Task: estimate the optPBE-vdW result for a (11-20) thin film of ScCuO2 (ca. 10 Å thick, outermost scandium exchanged for indium).
Answer: calculated E_g (direct) 1.011 eV

Task: estimate the hybrid DFT (HSE06) result for the (110) Al2PAs surface (I-42d) (5.9 Å thick layer).
Answer: calculated E_g (direct) 0.986 eV